First-principles data

Crystal & System & Theory & Remark & E$_{a}$,des of the gaseous product at 250 °C (Arrhenius) [eV] & log10 of the rate coefficient for desorption of the gaseous product in s⁻¹ at 250 °C \\
\hline
OH-terminated amorphous SiO$_{2}$ (4.1 OH nm⁻²) & reaction [C2H3O2]* + Zr(NMe2)4 → NMe2* + [C2H3O2]Zr(NMe2)3 (Zr(NMe2)4 = tetrakis(dimethylamido)zirconium) at a full inhibitor layer of acetic acid (bound by AcOH + OH* → C2H3O2* + H2O; 3.4 per nm²), lateral cell area 1.45 nm², under 10 Pa of gas & transition-state theory on ωB97M-V//r2SCAN+rVV10 & not checked against measurements; one patch of a glass that a learned potential made; the slab has a lower form; with estimated vibrations & 0.98 & 11.7 \\